{"formula": "Mn2O5V", "sg": "Pnma", "xc": "HSE06", "calculated minimum direct band gap [eV]": 2.71, "density [g/cm^3]": 4.09, "signed distance to the hull of all other phases (positive above) [meV atom⁻¹]": 29}
{"formula": "HfMgN2", "sg": "I41/amd", "xc": "r2SCAN", "calculated minimum direct band gap [eV]": 1.25}
{"formula": "K2PbIn2O6", "sg": "C2/m", "xc": "HSE06", "calculated minimum direct band gap [eV]": 3.18}
{"formula": "strontium zirconium selenide", "sg": "Pnma", "xc": "r2SCANh", "calculated minimum direct band gap [eV]": 0.96, "density [g/cm^3]": 5.28, "signed distance to the hull of all other phases (positive above) [meV atom⁻¹]": 13}
{"formula": "AgGaTe3Zn", "sg": "C2221", "xc": "HSE06", "calculated minimum direct band gap [eV]": 1.37, "density [g/cm^3]": 5.73, "signed distance to the hull of all other phases (positive above) [meV atom⁻¹]": 9}
{"formula": "NpO12Sc6", "sg": "R-3", "xc": "HSE06", "calculated minimum direct band gap [eV]": 4.04, "calculated band gap including spin-orbit coupling [eV]": 3.67}
{"formula": "CuGaSe4Sn", "sg": "I-4", "xc": "HSE06", "calculated minimum direct band gap [eV]": 1.56, "calculated band gap including spin-orbit coupling [eV]": 1.47, "density [g/cm^3]": 5.30, "signed distance to the hull of all other phases (positive above) [meV atom⁻¹]": 6, "measured": "CuGaSe4Sn (tetragonal): band gap = 1.42 eV, density = 5.49 g/cm³ (directly measured)"}
{"formula": "Ba3Sc4O9", "sg": "R-3c", "xc": "r2SCAN", "calculated minimum direct band gap [eV]": 4.26}
{"formula": "stannite Cu2GeHgTe4", "xc": "HSE06", "calculated minimum direct band gap [eV]": 0.42, "density [g/cm^3]": 6.56, "signed distance to the hull of all other phases (positive above) [meV atom⁻¹]": -13, "measured": "density = 6.783 g/cm³ (stannite, 300 K, X-ray)"}
{"formula": "strontium metavanadate", "sg": "C2/c", "xc": "r2SCAN+U", "calculated minimum direct band gap [eV]": 3.68, "calculated band gap including spin-orbit coupling [eV]": 3.65}
{"formula": "RhScTe", "sg": "F-43m", "xc": "HSE06", "calculated minimum direct band gap [eV]": 1.07}
{"formula": "Se2Si2Te", "sg": "Cc", "xc": "HSE06", "calculated minimum direct band gap [eV]": 2.16}